the gas-phase dissociative ionization e⁻ + GaMe2(dmae) → GaMe2 + dmae⁺ (rearranged) + 2 e⁻, dmae: 2-dimethylaminoethoxo | ωB97M-V//ωB97X-D3(BJ) (remark: not checked against measurements) | thermochemical threshold energy at 0 K: 9.56 eV
gaseous AlMe(NCO)⁻, anion of: (isocyanato)(methyl)aluminium | ωB97M-V//ωB97X-D3(BJ) | ground-state spin multiplicity: 1
ZB GaN containing 12.5% zinc and 12.5% silicon (cation basis), zero external stress, random alloy modelled by one Ga₃₆Zn₆Si₆N₄₈ SQS | DFT (LDA) (remark: not checked against measurements) | lattice constant a: 4.423 Å
the reaction Mo(NH2)(CO)3* → Mo(NH)(CO)3* + H* on Mo/N-terminated β-Mo2N(001) | harmonic transition-state theory on optB88-vdW//rev-vdW-DF2 (remark: the same calculation in rev-vdW-DF2 missed its lab check on barriers) | log10 of the forward rate constant in s⁻¹ (200 °C): 2.1 | log10 of the forward rate constant in s⁻¹ (300 °C): 4.1 | log10 of the forward rate constant in s⁻¹ (400 °C): 5.4 | log10 of the backward rate constant in s⁻¹ (300 °C, per site at unit coverages): 2.0